Simulation summary

AlSiCN (space group #31) was studied in DD-r2SCANH, where its difference between the lowest direct and fundamental band gaps (E_dir − E_g) in DD-r2SCANH equals 0.78 eV.